Calculations on 193Ir Mössbauer spectroscopy of AlAgIrLa2 in P21/m with DFT (r2SCAN) yield a quadrupolar splitting for Ir of -5.16 mm/s, a principal component of the electric field gradient at the iridium site of -30.1 ×10²¹ V/m² and a quadrupole asymmetry parameter for iridium of 0.84. Calculations on 193Ir Mössbauer spectroscopy of SnIrBaGe in P4/nmm with DFT (r2SCAN) yield a quadrupolar splitting for Ir of 2.08 mm/s, a principal component of the electric field gradient at the iridium site of 13.5 ×10²¹ V/m² and a quadrupole asymmetry parameter for iridium of 0.00.